According to HSE06-D3(BJ)//r2SCAN+rVV10, the reaction [C4H9S]* + HfCl4 → Cl* + [C4H9S]HfCl3* at a full inhibitor layer of butanethiol (bound by BuSH + OH* → C4H9S* + H2O; 3.8 per nm²) on monoclinic HfO2(-111) hydroxylated to 2.3 OH/nm² at terminal sites and 2.3 OH/nm² at bridging sites (1.31 nm² periodic slab model) (remark: not checked against measurements; in the adsorbed product the ligand only bridges to the surface) has a reaction energy (from the separated reactants to the adsorbed products) of -2.10 eV.

At the transition-state theory on r2SCAN+rVV10 level, the reaction O-[C3H9Si]* + Cu(hfac)2 → O-Cu(hfac)* + [C3H9Si]hfac (Cu(hfac)2 = bis(hexafluoroacetylacetonato)copper) at a full inhibitor layer of (dimethylamino)trimethylsilane (bound by SiMe3(NMe2) + H* → SiC3H9* + C2H7N; 2.8 per nm²) on amorphous SiO2 surface bearing 4.1 OH groups per nm² (A = 1.45 nm², P = 10 Pa) (remark: not checked against measurements; crowded by its periodic images; one patch of a glass that a learned potential made; the slab has a lower form; with estimated vibrations) shows a log10 of the prefactor of the reaction from the adsorbed state in s⁻¹ (250 °C) of 11.7 and a log10 of the rate constant of the reaction from the adsorbed state in s⁻¹ (250 °C) of -12.3.